Calculated properties

cubic TiN (Fm$\bar{3}$m, #225), He bound to the Ti vacancy, nearest neighbors of He: 6 N by DFT (r2SCAN) (remark: rough, from a coarse k-mesh) → relaxation volume ΔV$_{rel}$ -1.0 Å3
β-Ga$_2$O$_3$, defect pair of C at the O position and a vacancy on the O sublattice, ground-state configuration in each charge state by DD-r2SCAN (remark: not checked against measurements) → defect relaxation volume in charge state +2 at E$_F$ = E$_{VBM}$ 7.3 Å3, defect relaxation volume in charge state +2 at E$_F$ = E$_{CBM}$ 21.7 Å3, dE_f/dε_∥ ((001) biaxial strain, tension positive, charge state +2, E$_F$ = E$_{VBM}$) -219 meV/%, ∂E$_{form}$/∂ε for [100] uniaxial loading with free lateral relaxation, tensile strain positive, charge +2, Fermi energy at the VBM -75 meV/%